Compound; Case; Theory; Remark; Zero-point energy [eV]
gaseous B2(OH)4⁺; doublet, cation of: tetrahydroxydiboron; ωB97X-D3(BJ); the ion is at best metastable; 1.770